Computed values

compound  space group  system  theory  result
Ta3WCo8  P3m1  neutral Ta vacancy (next to 12 Co, 3 Ta and 1 W), 36-atom cell  DFT-PBEsol  N(E) within ~0.4 eV of E_F 1.385 states/eV per atom; electron spin polarization in an energy window around E_F -7.48 %; cell spin magnetic moment 9.33 Bohr magnetons; maximum atom-resolved spin moment 0.598 Bohr magnetons
SbSe  C2/m  two-dimensional structure, layer number N = 1  r²SCAN+rVV10  N(E) within ~0.2 eV of E_F 0.016 states/eV per atom